DFT results

Na2TaBiO6 in R3, #146 / DFT-PBEsol / lowest zone-center optical phonon frequency (negative if imaginary): 40.18 1/cm / average high-frequency dielectric constant: 5.954 / static refractive index n(0) averaged over directions: 2.440 / linear birefringence (e-ray index minus o-ray index): 0.046
Yb4Sb2O in I4/mmm, #139 / MACE-MPA-0 (machine-learned potential) / lowest zone-center optical phonon frequency (negative if imaginary): 64.20 1/cm
ZnGa4As4S in R3m, #160 / DFT-PBEsol / lowest zone-center optical phonon frequency (negative if imaginary): 42.29 1/cm / Tr(κL)/3 at 300 K: 19.77 W m-1 K-1 / basal-plane (⊥ c) lattice thermal conductivity at T = 300 K: 21.23 W m-1 K-1 / mean phonon thermal conductivity κph at 300 K, excluding phonon-isotope scattering: 20.13 W m-1 K-1
GaBP2 in R3m / rev-vdW-DF2 / lowest zone-center optical phonon frequency (negative if imaginary): 125.2 1/cm
Y2Sc2Se3S in Pm, #6, -3% equibiaxial strain in (001), other strain components zero / DFT-r2SCAN / lowest zone-center optical phonon frequency (negative if imaginary): 102.9 1/cm
PNO in Cc, #9 / DFT-PBEsol / lowest zone-center optical phonon frequency (negative if imaginary): 209.6 1/cm / Tr(κL)/3 at 300 K: 42.42 W m-1 K-1 / mean phonon thermal conductivity κph at 300 K, excluding phonon-isotope scattering: 42.46 W m-1 K-1
BaTeO3 in P2_1/m, #11 / DFT-PBEsol / lowest zone-center optical phonon frequency (negative if imaginary): 42.56 1/cm
Mg3AgCu2 in P4/mmm / PET-OMAD-S (machine-learned potential) / lowest zone-center optical phonon frequency (negative if imaginary): 90.49 1/cm
PbCdSe2 in R-3m, #166, uniaxially strained by -1% along [0001] / DFT-r2SCAN / lowest zone-center optical phonon frequency (negative if imaginary): 57.08 1/cm / Tr(κL)/3 at 300 K: 1.170 W m-1 K-1 / basal-plane (⊥ c) lattice thermal conductivity at T = 300 K: 1.102 W m-1 K-1 / lattice thermal conductivity κL along c at 300 K: 1.304 W m-1 K-1 / mean phonon thermal conductivity κph at 300 K, excluding phonon-isotope scattering: 1.172 W m-1 K-1
LaCuSb in I4_1md, #109 / DFT-PBEsol / lowest zone-center optical phonon frequency (negative if imaginary): 48.02 1/cm
MgHg4STe4 in I-4m2, #119 / DFT-r2SCAN / lowest zone-center optical phonon frequency (negative if imaginary): 10.34 1/cm
dolomite-type SrMgC2O6, -1% isotropic strain within the (0001) plane / DFT-r2SCAN / lowest zone-center optical phonon frequency (negative if imaginary): 92.88 1/cm / average high-frequency dielectric constant: 2.616 / static refractive index n(0) averaged over directions: 1.617 / linear birefringence (e-ray index minus o-ray index): -0.160
Hf2V2C3N in Pmmm, #47 / DFT-PBEsol / lowest zone-center optical phonon frequency (negative if imaginary): 125.5 1/cm
Hf2CrN in R-3m / DFT-PBEsol / lowest zone-center optical phonon frequency (negative if imaginary): 96.70 1/cm
Y2Cl2I3Br in P1, on the lattice of Sc2Cl2I3Br / PET-OMat-S+D3(BJ) (machine-learned potential) / lowest zone-center optical phonon frequency (negative if imaginary): 43.92 1/cm
Zn4Se3Te in R3m, #160 / DFT (LDA) / lowest zone-center optical phonon frequency (negative if imaginary): 37.32 1/cm
CoZnI3Br in P1, #1 / rVV10 / lowest zone-center optical phonon frequency (negative if imaginary): 47.03 1/cm
Ag5Al3 in P4/mmm, #123 / DFT-PBEsol / lowest zone-center optical phonon frequency (negative if imaginary): 70.18 1/cm
CuGaSn in F-43m, #216 / DFT (LDA) / lowest zone-center optical phonon frequency (negative if imaginary): 135.2 1/cm
YMn2O6 in P-31m, #162 / DFT-PBEsol / lowest zone-center optical phonon frequency (negative if imaginary): 158.5 1/cm
Cu3Ga in Fm-3m, #225 / DFT-r2SCAN / lowest zone-center optical phonon frequency (negative if imaginary): 156.6 1/cm
LuSc2S4 in C2/m / PET-OMat-S (machine-learned potential) / lowest zone-center optical phonon frequency (negative if imaginary): 109.0 1/cm
MgGeAs2O8 in C2/m, on the lattice of MgGeP2O8 / DFT-r2SCAN / lowest zone-center optical phonon frequency (negative if imaginary): 155.3 1/cm / average high-frequency dielectric constant: 3.301 / static refractive index n(0) averaged over directions: 1.817
NbMo3 in Fm-3m, #225 / DFT-r2SCAN / lowest zone-center optical phonon frequency (negative if imaginary): 217.3 1/cm
Rb2PdF2I2 in Pmm2, #25 / DFT-r2SCAN / lowest zone-center optical phonon frequency (negative if imaginary): 26.67 1/cm
Y4InZn in P4/mmm, #123, in the Y4AuZn lattice / DFT-PBEsol / lowest zone-center optical phonon frequency (negative if imaginary): 70.22 1/cm
CrFeB2 in Amm2, #38 / SevenNet-l3i5 (machine-learned potential) / lowest zone-center optical phonon frequency (negative if imaginary): 199.6 1/cm
Si5C in P3m1, #156, at 6 gigapascals / DFT-PBEsol / lowest zone-center optical phonon frequency (negative if imaginary): 84.93 1/cm
CoHgC4N4Se3S in P1, on the lattice of CdHgC4N4Se3S / DFT-r2SCAN / lowest zone-center optical phonon frequency (negative if imaginary): 35.57 1/cm
TiIrZnAl in F-43m, #216 / DFT-PBEsol / lowest zone-center optical phonon frequency (negative if imaginary): 123.2 1/cm / linear birefringence (e-ray index minus o-ray index): 0.000
Au8Al in I4/mmm / SevenNet-l3i5 (machine-learned potential) / lowest zone-center optical phonon frequency (negative if imaginary): 42.76 1/cm
Ba2AuP in Fm-3m, +1.5% biaxial strain in the (111) plane, other dimensions held / DFT-r2SCAN / lowest zone-center optical phonon frequency (negative if imaginary): 57.91 1/cm / average high-frequency dielectric constant: 14.38 / static refractive index n(0) averaged over directions: 3.793